Calculated properties

[r2SCAN meta-GGA] Cu6Be17Ga (R3m), (0001) surface plane, slab: large: adsorption energy of Cl by r2SCAN = -1.85 eV, adsorption energy of OH by r2SCAN = -2.16 eV, adsorption energy of Cl less that of OH by r2SCAN = 0.31 eV